Computed values

Mo-site-doped 2H-MoS₂ (P63/mmc) with an atomic ratio Nb/(Mo + Nb) of 2% (3.7×10²⁰ cm⁻³), bulk layered crystal, periodic array of neutral dopants, at the undoped r2SCAN+rVV10 lattice, no spin-orbit coupling; TASK on r2SCAN+rVV10 geometries (remark: the same calculation in HSE06 missed its lab check); optical effective mass (undoped host with as many holes in jellium) 0.753 m_e; unscreened plasma energy (undoped host with as many holes in jellium) 0.822 eV
a-HfO₂ with an OH site density of 6.7 sites/nm², bis(ethylcyclopentadienyl)ruthenium adsorbed on a full inhibitor layer of acetic acid (bound by AcOH + OH* → C2H3O2* + H2O; 6.7 per nm²), less one molecule per cell,, 1.19 nm² cell; r2SCAN+rVV10 (remark: one patch of a glass that a learned potential made); shortest distance from the molecule's H to an inhibitor's H 2.17 Å; height of the precursor's Ru above the undisturbed layer's top heavy atom 2.4 Å; net Bader charge of the adsorbed molecule 0.01 e
amorphous In-Ga-Zn oxide (In:Ga:Zn = 4:1:1), O atom (bonded to 4 In; 2.94 Å from the defect) (the lower in coupling of 2 such) at interstitial H (charge +1; as a hydroxyl; nearest metals In at 2.5 Å, In at 2.6 Å, In at 2.8 Å, Ga at 3.1 Å and In at 3.1 Å); LAK on r2SCAN geometries (remark: such values missed their lab check; a learned potential made the glass; the sign means little, as η is near 1); quadrupole coupling C_Q of ¹⁷O -2.36 MHz
native oxide of molybdenum, modeled as amorphous MoO₃ with 4.1 OH per nm², reaction [C2H5O]* + MoCl5 → Cl* + [C2H5O]MoCl4 at a full inhibitor layer of ethanol (bound by EtOH + OH* → C2H5O* + H2O; 3.4 per nm²), 1.46 nm² cell, gas at 10 Pa; transition-state theory on rev-vdW-DF2//r2SCAN+rVV10 (remark: not checked against measurements; from a constrained structure, not a true saddle; in the adsorbed product the ligand only bridges to the surface; one patch of a glass that a learned potential made; the products lie above the transition state; with estimated vibrations); log10 of the net rate per site in s⁻¹, ignoring competing reactions (250 °C) 3.9; log10 of the net rate per site in s⁻¹, ignoring competing reactions (400 °C) 3.1; log10 of the net rate per site in s⁻¹, ignoring competing reactions (550 °C) 2.6
bare W(110), reaction MeSO3H → CH3O3S* + H* (by C-H scission; MeSO3H = methanesulfonic acid), 1.13 nm² cell, gas at 10 Pa; transition-state theory on r2SCAN+rVV10 (remark: this method missed its lab check on sticking probabilities; a lower path may exist; a lower, reacted state exists; with estimated vibrations); log10 of the prefactor of the reaction from the adsorbed state in s⁻¹ (250 °C) 12.2; log10 of the rate constant of the reaction from the adsorbed state in s⁻¹ (250 °C) 7.0
gas-phase silyl group transfer between SiH₂Cl₂ and Si₂H₆ producing SiH₃SiHCl₂ and SiH₄; transition-state theory with Eckart tunneling on r2SCAN-D4//ωB97X-D3(BJ) (remark: not checked against measurements); log10 of the rate constant in cm³ molecule⁻¹ s⁻¹ (100 °C, high-pressure limit) -47.6; log10 of the rate constant in cm³ molecule⁻¹ s⁻¹ (200 °C, high-pressure limit) -40.6; log10 of the rate constant in cm³ molecule⁻¹ s⁻¹ (300 °C, high-pressure limit) -36.0; log10 of the rate constant in cm³ molecule⁻¹ s⁻¹ (400 °C, high-pressure limit) -32.8
interstitial O₂ in amorphous Ga-Zn-O (Ga:Zn = 1:5), at a site beside a void where it rests at charge 0 as a triplet O2 molecule, with O bonded to no metal, and O bonded to Zn at 2.47 Å; DFT-r2SCAN (remark: a learned potential made the glass; not checked against measurements, and a related check on crystals missed; one site in one model; includes a lasting rearrangement of the glass); effective correlation energy U -0.27 eV
Al impurity replacing Hf at the 180° DW on (110) in the polar o-phase (Pca2_1) of HfO₂, with the tetragonal pattern reversed and the polar layers in register, charge -1, defect at (0, 0, 0) of the non-polar parent's cell, one defect per 73 Å² of wall; PBEsol on r2SCAN+rVV10 geometries (remark: not checked against measurements; uncorrected for its images' field, which can attract the wall); binding energy to the wall (positive if they attract) 0.082 eV; size of its energy difference between the two domains 0.000 eV
the reaction Al(N(CH3)2)Br* → Al(N(CH3)2)* + Br* on Al/Sc-terminated Al3Sc(111); r2SCAN+rVV10//rev-vdW-DF2 (remark: this method puts whole depositions too far uphill); reaction energy (each species adsorbed separately) 0.15 eV
hydrogenated amorphous carbon (a-C:H) with 36% H (modelled as C96H54), one CO2 molecule, at one cell's bottleneck, in a ring of 24 C atoms, centred 2.03 Å from the nearest atom of the undisturbed glass, closest contact O to H 1.91 Å, at the transition state; r2SCAN+rVV10 (remark: the glass is a bond-switching model; for the intact gas, which may also react with the glass); Bader charge of the molecule -0.07 e; longest bond length in the molecule 1.172 Å; largest displacement of an atom of the glass 0.37 Å; strain energy of the glass 0.33 eV
Ta(CH3NCH2)(N(CH3)2)4 adsorbed on Al-terminated Al3Ta(110); rev-vdW-DF2 (remark: this method missed its lab check); formation energy (against Ta(s), CH4(g), NH3(g) and H2(g)) 7.59 eV
clean Ru(0001) surface, surface Ru atom (bonded to 9 Ru, and to N of the adsorbate; 0.1 Å above the adsorbate-free surface's top heavy atom; one of 2 alike) beside intact adsorbed N2O, coverage 0.99 per nm²; RPBE ΔSCF on r2SCAN+rVV10 geometries (remark: at best metastable, as a reacted form is lower); core-level Ru 3d5/2 binding energy (from the Fermi level, calibrated to one measured line) 279.82 eV; core-level Ru 3d5/2 binding-energy shift (relative to the substrate's own line) -0.17 eV